Mo-Cr compound MoCr, slab cut parallel to the (110) plane, thickness t ≈ 10 Å | DFT (PBEsol) | density of electronic states g(E) within roughly 0.2 eV on either side of the Fermi level 0.971 states/eV per atom
Ba8Au2P (barium gold phosphide) (space group C2/m, monoclinic), (100) surface, 13.2 Å slab | hybrid DFT (HSE06) | density of electronic states g(E) within roughly 0.2 eV on either side of the Fermi level 0.724 states/eV per atom
Ti5In (space group P-62m), (10-10) surface, 13.1 Å film | r2SCAN+SOC | density of electronic states g(E) within roughly 0.2 eV on either side of the Fermi level 1.230 states/eV per atom
Y2Ge3 (space group Immm), (001) surface, 4.2 Å film | r2SCAN+SOC | density of electronic states g(E) within roughly 0.2 eV on either side of the Fermi level 1.027 states/eV per atom
Fe-Ni compound Fe4Ni (space group R-3m, rhombohedral), (10-11) surface, 6.3 Å slab | r2SCAN+rVV10 | density of electronic states g(E) within roughly 0.2 eV on either side of the Fermi level 0.850 states/eV per atom | spin polarisation near the Fermi level -64.11 % | maximum local spin moment 3.143 μ_B
Zr-Ti-Mn compound ZrTi2Mn (space group P4/mmm, tetragonal), (110) surface, 4.2 Å slab | hybrid DFT (HSE06) | density of electronic states g(E) within roughly 0.2 eV on either side of the Fermi level 0.789 states/eV per atom
MgSc2Br6 (magnesium scandium bromide) (space group C2/m, monoclinic), free-standing 2D crystal, layer number N = 1 | rVV10 | density of electronic states g(E) within roughly 0.2 eV on either side of the Fermi level 0.690 states/eV per atom
BaInAs (space group Pnma), (100) surface, 7.8 Å film | DFT (r2SCAN) (remark: doubtful) | density of electronic states g(E) within roughly 0.2 eV on either side of the Fermi level 0.366 states/eV per atom
Cr-Co-Ga compound CrCo5Ga4 (space group P4/mmm, tetragonal), (101) surface, 8.3 Å slab | DFT (PBEsol) | density of electronic states g(E) within roughly 0.2 eV on either side of the Fermi level 0.835 states/eV per atom | spin polarisation near the Fermi level 16.97 % | maximum local spin moment 1.319 μ_B
ZrPd2Al5, (100) film, about 10 Å thick (on the ordered crystal's own axes), with Cd for the outermost Al | DFT (r2SCAN) | density of electronic states g(E) within roughly 0.2 eV on either side of the Fermi level 0.480 states/eV per atom
La2NiCuO6 (lanthanum nickel copper oxide) (space group R-3, rhombohedral), (11-20) surface, 8.2 Å slab | DFT (LDA) | density of electronic states g(E) within roughly 0.2 eV on either side of the Fermi level 0.454 states/eV per atom
Ti4AuZnC2 (titanium gold zinc carbide) (space group P-6m2, hexagonal), (11-20) surface, 7.6 Å slab | DFT (LDA) | density of electronic states g(E) within roughly 0.2 eV on either side of the Fermi level 0.683 states/eV per atom
Mg-Pt-Sn compound MgPtSn (space group P-62m, hexagonal) | r2SCAN+D3(BJ) | density of electronic states g(E) within roughly 0.2 eV on either side of the Fermi level 0.314 states/eV per atom
CuZn3Ga (space group Cmcm), (010) surface, 17.2 Å film | hybrid DFT (HSE06) | density of electronic states g(E) within roughly 0.2 eV on either side of the Fermi level 0.222 states/eV per atom
Nb-W compound Nb3W (space group R-3m, rhombohedral), (0001) surface, 3.7 Å slab | DFT (r2SCAN) | density of electronic states g(E) within roughly 0.2 eV on either side of the Fermi level 1.009 states/eV per atom
Y-Cu-Al compound Y2CuAl3 (space group P3m1, trigonal), (11-20) surface, 8.9 Å slab | HISS | density of electronic states g(E) within roughly 0.2 eV on either side of the Fermi level 0.499 states/eV per atom
Ti4CSb2 (space group I4/mmm, tetragonal) | MS-PBEl | density of electronic states g(E) within roughly 0.2 eV on either side of the Fermi level 0.901 states/eV per atom
Au2Sb (gold antimonide) (space group P6_3/mmc, hexagonal), (0001) surface, 12.8 Å slab | r2SCAN+SOC | density of electronic states g(E) within roughly 0.2 eV on either side of the Fermi level 0.442 states/eV per atom
Pd-Au-In compound Pd2Au4In3, slab cut parallel to the (001) plane, ≈8-Å-thick layer, indices in the ordered crystal's lattice basis | hybrid DFT (HSE06) | density of electronic states g(E) within roughly 0.2 eV on either side of the Fermi level 0.283 states/eV per atom
Zr2N (zirconium nitride) (space group P-3m1, trigonal), (10-10) surface, 5.6 Å slab | hybrid DFT (HSE06) | density of electronic states g(E) within roughly 0.2 eV on either side of the Fermi level 0.921 states/eV per atom
Nb-W compound Nb2W5 (space group R-3m, rhombohedral), (0001) surface, 12.9 Å slab | mBEEF | density of electronic states g(E) within roughly 0.2 eV on either side of the Fermi level 0.668 states/eV per atom
Zr-Ru compound Zr5Ru (space group P4/mmm, tetragonal), (110) surface, 9.2 Å slab | DFT (r2SCAN) | density of electronic states g(E) within roughly 0.2 eV on either side of the Fermi level 1.118 states/eV per atom
Rh-In compound Rh8In (space group I4/mmm, tetragonal), (100) surface, 8.1 Å slab | MVS | density of electronic states g(E) within roughly 0.2 eV on either side of the Fermi level 1.794 states/eV per atom
Ta-Rh-Al compound TaRh4Al5 (space group P4/mmm, tetragonal), (110) surface, 4.2 Å slab | optB88-vdW (remark: doubtful) | density of electronic states g(E) within roughly 0.2 eV on either side of the Fermi level 0.503 states/eV per atom
Y-Au compound YAu4 (space group C2/m, monoclinic), (100) surface, 10.0 Å slab | DFT (PBEsol) | density of electronic states g(E) within roughly 0.2 eV on either side of the Fermi level 0.394 states/eV per atom
Mg-Pd-Al compound Mg2PdAl (space group P6_3/mmc, hexagonal), (0001) surface, 8.6 Å slab | DFT (r2SCAN) | density of electronic states g(E) within roughly 0.2 eV on either side of the Fermi level 0.281 states/eV per atom
Zr-Ti-Zn compound Zr2TiZn3 (space group P4/mmm, tetragonal), (101) surface, 9.2 Å slab | DFT (LDA) | density of electronic states g(E) within roughly 0.2 eV on either side of the Fermi level 1.104 states/eV per atom
W-Rh compound WRh2 (space group Pnma, orthorhombic), (010) surface, 6.5 Å slab | DFT (r2SCAN) | density of electronic states g(E) within roughly 0.2 eV on either side of the Fermi level 0.982 states/eV per atom
Rh3Cu7 (space group C2/m), (110) surface, 10.5 Å film | r2SCAN+D3(BJ)-ATM | density of electronic states g(E) within roughly 0.2 eV on either side of the Fermi level 0.955 states/eV per atom
YAuCuSi2 (yttrium gold copper silicide), slab cut parallel to the (100) plane, about 10 Å thick, with cadmium in place of the outermost gold | DFT (PBEsol) | density of electronic states g(E) within roughly 0.2 eV on either side of the Fermi level 0.473 states/eV per atom
Ir-Co compound IrCo8 (space group I4/mmm, tetragonal), (001) surface, 7.0 Å slab | HSEsol (remark: doubtful: the cells may be in different spin or electronic states, so their differences needn't come from the stated change) | density of electronic states g(E) within roughly 0.2 eV on either side of the Fermi level 0.242 states/eV per atom | spin polarisation near the Fermi level -6.29 % | maximum local spin moment 2.188 μ_B
Zr2TiGa2 (space group P4/mbm), (100) surface, 3.5 Å film | DFT (PBEsol) | density of electronic states g(E) within roughly 0.2 eV on either side of the Fermi level 1.569 states/eV per atom | spin polarisation near the Fermi level 6.68 % | maximum local spin moment 0.628 μ_B